DFT results

When SrTiSb [I4/mmm] (+1% biaxial strain in the (110) plane, other dimensions held) is calculated with r2SCAN+SOC, the density of states within about 0.2 eV of the Fermi level is 0.951 states/eV per atom, the energy relative to the unstrained cell is 1.912 meV/atom and the mean in-plane stress, positive in tension is 1.063 GPa.
We ran DFT (LDA) on Ni6In2N [Fm-3m] (remark: doubtful: the average over energy may be far from the value at the Fermi level itself, and can even change the other way) and found that its density of states within about 0.2 eV of the Fermi level is 0.670 states/eV per atom.
We ran DFT (LDA) on MnIrCoGe [F-43m] (at 6 GPa) and found that its density of states within about 0.2 eV of the Fermi level is 0.487 states/eV per atom, its mean Fermi velocity is 3.515 10⁵ m/s, its spin polarisation near the Fermi level is 5.70 % and its largest spin moment on one atom is 3.165 μB.
When BaSrCa2Zn [P4/mmm] is calculated with r2SCAN+SOC, the density of states within about 0.2 eV of the Fermi level is 1.237 states/eV per atom.
We ran DFT (r2SCAN) on TiGe [Pnma] (on the lattice of ZrGe) and found that its density of states within about 0.2 eV of the Fermi level is 0.444 states/eV per atom.
We ran optB88-vdW on VRh [P2/m] (+2% biaxial strain in the (001) plane) and found that its density of states within about 0.2 eV of the Fermi level is 0.816 states/eV per atom, its energy relative to the unstrained cell is 13.01 meV/atom and its mean in-plane stress, positive in tension is 7.276 GPa.
When ordered Ta0.5Nb0.5W2 [Cmm2] is calculated with WC, the density of states within about 0.2 eV of the Fermi level is 0.504 states/eV per atom.
We ran DFT (LDA) on Cu2CdVS2Se2 [Fmm2] and found that its density of states within about 0.2 eV of the Fermi level is 0.388 states/eV per atom, its spin polarisation near the Fermi level is 95.70 % and its largest spin moment on one atom is 1.036 μB.
When ZrTaFe2 [P4/mmm] is calculated with r2SCAN+SOC, the density of states within about 0.2 eV of the Fermi level is 0.703 states/eV per atom, the largest spin moment on one atom is 1.479 μB and the largest orbital moment on one atom, in size is 0.031 μB.
When InGaNBi [Pmn2_1] is calculated with HISS, the density of states within about 0.2 eV of the Fermi level is 0.136 states/eV per atom.
When rhombohedral LaFeO3 [R-3c] (-1% uniaxial strain along [0001]) is calculated with DFT-PBEsol, the density of states within about 0.2 eV of the Fermi level is 0.539 states/eV per atom, the spin polarisation near the Fermi level is -62.12 % and the largest spin moment on one atom is 2.480 μB. In the lab, unstrained LaFeO3 (Pnma) shows an ordered moment of 4.6 μB (for Fe).
When KNa2Hg3SbP [R3m] (on the lattice of KNa2Au3SbP) is calculated with WC, the density of states within about 0.2 eV of the Fermi level is 0.625 states/eV per atom.
We ran BLYP on RuRhP [F-43m] and found that its density of states within about 0.2 eV of the Fermi level is 1.066 states/eV per atom, its mean Fermi velocity is 4.312 10⁵ m/s, its shear modulus (Hill average) is 48.33 GPa, its Young's modulus (Hill average) is 133.6 GPa, its elastic constant C11 is 364.0 GPa and its elastic constant C12 is 101.8 GPa.
We ran DFT (r2SCAN) on NbMoB2 [Pmc21] and found that its density of states within about 0.2 eV of the Fermi level is 0.406 states/eV per atom.
We ran hybrid DFT (HSE06) on Ba2LuWO6 [C2/m] and found that its density of states within about 0.2 eV of the Fermi level is 0.259 states/eV per atom.
When MgLuNi2P2 [P-3m1] is calculated with DFT (r2SCAN), the density of states within about 0.2 eV of the Fermi level is 0.358 states/eV per atom, the Drude plasma energy (mean over directions) is 4.218 eV, the Drude plasma energy (in the basal plane) is 5.078 eV, the Drude plasma energy (along c) is 1.347 eV, the resistivity times mean free path, ρλ (mean over directions) is 18.15 10⁻¹⁶ Ω m² and the resistivity times mean free path, ρλ (in the basal plane) is 12.94 10⁻¹⁶ Ω m².
We ran AM05 on Fe2Pd4CuPt [Cmmm] (at 12 GPa) and found that its density of states within about 0.2 eV of the Fermi level is 0.699 states/eV per atom, its spin polarisation near the Fermi level is -36.90 % and its largest spin moment on one atom is 3.136 μB.
We ran AM05 on Fe7Ni [R-3m] and found that its density of states within about 0.2 eV of the Fermi level is 0.978 states/eV per atom, its spin polarisation near the Fermi level is -43.42 % and its largest spin moment on one atom is 2.646 μB.
We ran r2SCAN+D3(BJ) on V2Se [P4/nmm] and found that its density of states within about 0.2 eV of the Fermi level is 0.780 states/eV per atom.
We ran DFT (r2SCAN) on IrCuGa4 [I422] and found that its density of states within about 0.2 eV of the Fermi level is 0.417 states/eV per atom, its Drude plasma energy (mean over directions) is 5.848 eV, its Drude plasma energy (in the basal plane) is 6.107 eV, its Drude plasma energy (along c) is 5.291 eV, its resistivity times mean free path, ρλ (mean over directions) is 10.67 10⁻¹⁶ Ω m² and its resistivity times mean free path, ρλ (in the basal plane) is 9.726 10⁻¹⁶ Ω m².
When Hf2Mo [P-3m1] is calculated with rev-vdW-DF2, the density of states within about 0.2 eV of the Fermi level is 1.175 states/eV per atom.
When Hf2TaAlC4 [Pmmm] is calculated with r2SCAN+SOC, the density of states within about 0.2 eV of the Fermi level is 0.111 states/eV per atom.
We ran hybrid DFT (HSE06) on FeNi3 [I4/mmm] and found that its density of states within about 0.2 eV of the Fermi level is 0.301 states/eV per atom, its spin polarisation near the Fermi level is -30.91 % and its largest spin moment on one atom is 3.457 μB. In experiments on Fe0.25Ni0.75 (Pm-3m), the ordered moment is 3.1 μB (single crystal, for Fe, 300 K, atomically ordered, neutron scattering).
When Ba3CoN2O [P4/mmm] is calculated with DFT (r2SCAN), the density of states within about 0.2 eV of the Fermi level is 0.146 states/eV per atom, the spin polarisation near the Fermi level is 59.95 % and the largest spin moment on one atom is 2.127 μB.
When LuPdCuSn [F-43m] is calculated with hybrid DFT (HSE06), the density of states within about 0.2 eV of the Fermi level is 0.238 states/eV per atom, the mean Fermi velocity is 7.850 10⁵ m/s, the shear modulus (Hill average) is 31.29 GPa, the Young's modulus (Hill average) is 85.66 GPa, the elastic constant C11 is 129.2 GPa and the elastic constant C12 is 98.77 GPa.
We ran rVV10 on Y2VIr3 [R-3m] and found that its density of states within about 0.2 eV of the Fermi level is 0.596 states/eV per atom.
When Ge5C3 [R3m] (on the lattice of Si5C3) is calculated with mBEEF, the density of states within about 0.2 eV of the Fermi level is 0.166 states/eV per atom.
We ran HISS on Ir2CuAl [Fm-3m] and found that its density of states within about 0.2 eV of the Fermi level is 0.412 states/eV per atom and its mean Fermi velocity is 8.545 10⁵ m/s.
When ZrMnAu4 [C2/m] is calculated with DFT (LDA), the density of states within about 0.2 eV of the Fermi level is 0.453 states/eV per atom, the spin polarisation near the Fermi level is 24.05 % and the largest spin moment on one atom is 3.846 μB.
We ran SG4 on Au2CuSn [R3m] and found that its density of states within about 0.2 eV of the Fermi level is 0.348 states/eV per atom and its mean Fermi velocity is 9.687 10⁵ m/s.
When ScCo2Al [Fm-3m] (on the lattice of ScCo2Sn) is calculated with HSE03, the density of states within about 0.2 eV of the Fermi level is 0.478 states/eV per atom, the spin polarisation near the Fermi level is -5.06 % and the largest spin moment on one atom is 1.895 μB.
We ran DFT-PBEsol on LaIrNi [P-6m2] (remark: doubtful: the average over energy may be far from the value at the Fermi level itself, and can even change the other way) and found that its density of states within about 0.2 eV of the Fermi level is 0.517 states/eV per atom.